First-principles data

## BiSbIn6S12 (space group Pm)
DFT-r2SCAN results
E_mix (ref. BiIn3S6 and SbIn3S6, both P21/m): -0.155 meV atom⁻¹